First-principles data

Ta5Ru (space group Cmmm), sheared by +3% between the [010] and [100] axes by HSE -> density of states within about 0.2 eV of the Fermi level 0.604 states/eV per atom, energy relative to the unstrained cell 2.842 meV/atom, shear stress 1.981 GPa
CuGeS3 (space group P21/m) by MS0 -> density of states within about 0.2 eV of the Fermi level 0.273 states/eV per atom
Y4PtAl3 (space group Pmm2), -4.5% biaxial strain in the (010) plane, other dimensions held by LDA -> density of states within about 0.2 eV of the Fermi level 0.890 states/eV per atom
CrV3P4 (space group Pm) by vdW-DF-cx -> density of states within about 0.2 eV of the Fermi level 0.536 states/eV per atom